At the optB88-vdW level, Cu5In in P-62m, No. 189 shows a formation energy of 0.04 eV/atom.

According to r2SCAN, FeIr3 in I4/mmm, No. 139 has a formation energy of -0.09 eV/atom.

At the HSE06 level, NaAgYInI6 in R3 shows a formation energy of -1.16 eV/atom.

At the PBEsol level, Ag2CaSnCl6 in R3, No. 146 shows a formation energy of -1.21 eV/atom.

According to PET-OMat-S (machine-learned potential), SrScZn2Ga2 in P-3m1 has a formation energy of -0.48 eV/atom.

At the PBEsol level, Tl3VSe3S in R3m, No. 160 shows a formation energy of -0.51 eV/atom.

At the AM05 level, Zr2Ni2Sn in Cmmm shows a formation energy of -0.59 eV/atom.

At the r2SCAN level, HfZrMo2Si2 in I4mm, No. 107 shows a formation energy of -0.65 eV/atom.

At the rVV10 level, ZrPt2S3Se3 in Cm shows a formation energy of -0.71 eV/atom.

According to HSE06, W2HfSi2C5 in P3m1, No. 156 has a formation energy of 0.30 eV/atom.

At the rSCAN level, InAl6Sb3As4 in C2/m, No. 12 (remark: doubtful: it includes the strain energy of another functional's geometry) shows a formation energy of -0.12 eV/atom.

At the TM level, Fe5Ge in Cmmm, No. 65 (remark: doubtful: it includes the strain energy of another functional's geometry) shows a formation energy of -0.09 eV/atom.

At the TM level, PtRhSi in F-43m shows a formation energy of -0.80 eV/atom.

At the PET-OMAD-S (machine-learned potential) level, HfZr3Zn2In2 in I4mm shows a formation energy of -0.32 eV/atom.

At the HSE06 level, L12 HfPt3 (remark: doubtful: it includes the strain energy of another functional's geometry) shows a formation energy of -1.26 eV/atom. In the lab, HfPt3 (P63/mmc) shows a formation enthalpy of -513 kJ/mol (298 K).

According to HSE06, Ga3AlPSb3 in R3m, No. 160 has a formation energy of -0.27 eV/atom.

According to LDA, LaMoN3 in Pmc21, No. 26 (remark: doubtful: it relaxed to a cell whose proportions differ from the given one's by over 8%) has a formation energy of -1.27 eV/atom.

At the PET-OMat-S (machine-learned potential) level, CdSn2Te2Se in C2, No. 5 shows a formation energy of -0.33 eV/atom.

At the r2SCAN level, Rb2PtTe2 in Immm shows a formation energy of -0.97 eV/atom.

According to LDA, PbCd4Te5 in Imm2, No. 44 has a formation energy of -0.29 eV/atom.

According to vdW-DF3-opt2, Sn2SiS2Se4 in P3m1, No. 156 has a formation energy of -0.35 eV/atom.

According to r2SCAN, Sr2Sn in Fm-3m has a formation energy of -0.74 eV/atom.

According to AM05, BaYZn2Ge2 in P-3m1, No. 164 has a formation energy of -0.58 eV/atom.

At the HSE06 level, Y2NiGe in Amm2, No. 38 shows a formation energy of -0.75 eV/atom.

According to PBEsol, Ta2W4Nb in R-3m has a formation energy of -0.08 eV/atom.

At the optPBE-vdW level, Mg2InHf3Ir6 in Immm, No. 71 shows a formation energy of -0.80 eV/atom.

According to RPA@r2SCAN, 2H-AuAlO2 in P63/mmc has a formation energy of -2.12 eV/atom.

At the WC level, BaLaPt4 in F-43m, No. 216 (remark: doubtful: it includes the strain energy of another functional's geometry) shows a formation energy of -0.89 eV/atom.

At the PBEsol level, Sc6Al2BO in Fm-3m, No. 225 shows a formation energy of -0.98 eV/atom.

At the SCAN+rVV10 level, CsGeAs in P3m1 shows a formation energy of -0.33 eV/atom.

According to RPA@r2SCAN, CrAlH6 in R-3, No. 148 has a formation energy of 0.09 eV/atom.

According to OFR2, V2Ni3Pd in Pmm2, No. 25 has a formation energy of -0.24 eV/atom.